Computed values

| Crystal | Symmetry | System | Method | Result |
|---|---|---|---|---|
| Zn<sub>2</sub>SnSiP<sub>4</sub> | I-4 | - | DD-RSH-CAM+SOC | calculated smallest direct gap 2.136 eV |
| NbWTiC<sub>3</sub> | P3m1 | - | HSE06 | lowest optical phonon at the zone centre (negative if imaginary) 89.05 cm⁻¹ |
| RuCu<sub>4</sub>Al<sub>3</sub> | P3m1 | - | MACE-MPA-0 (machine-learned potential) | formation energy -0.04 eV/atom |
| η-AuSn<sub>4</sub> | Ccce | -0.8% biaxial strain in the (001) plane | HSE03+SOC | calculated band gap 0.00 eV |